Computed values

Formula & Space group & Method & Atomic volume [A^3/atom] \\
\hline
Ba3Ir4Ge16 & I4/mmm, tetragonal & r2SCAN+rVV10 & 21 \\